Computed values

Formula & Symmetry & Theory & Result \\
\hline
LaRh$_{4}$In$_{4}$ & I4/mmm, no. 139 & r2SCAN meta-GGA & theoretical density 9.48 g/cm3; cohesive energy E$_{c}$ 4.48 eV/atom; total DOS at the Fermi energy 0.31 per eV per atom \\
PI$_{3}$ & P6$_{3}$, no. 173 & r2SCAN+D4 & magnetic moment per atom 0.0 μ_B/atom \\
LiGd2VO6 & P21/c & GGA-PBE & calculated lowest direct bandgap 1.95 eV \\
LaNb$_{8}$N & P4/nmm, no. 129 & r2SCAN meta-GGA & theoretical density 7.83 g/cm3; energy relative to the most stable decomposition products 65 meV/atom; cohesive energy E$_{c}$ 6.27 eV/atom; total DOS at the Fermi energy 1.19 per eV per atom \\
CdBe4Te5 & I-4 & r2SCAN meta-GGA & heat of formation -0.5 eV/atom \\
GdRh2S & P4mm & r2SCAN meta-GGA & largest atomic magnetic moment 7.03 μ_B; volume magnetization μ$_{0M}$ 1.16 T; Fermi-level spin polarization magnitude 4 %; energy change from FM to the most stable non-FM ordering 2 meV per magnetic atom \\
Zn2TeS & Pmc21 & r2SCAN+rVV10 & calculated lowest direct bandgap 1.65 eV \\
Mg$_{2}$CdBi$_{2}$ & R3m, no. 160 & r2SCAN meta-GGA & V/N 32 Å3/atom \\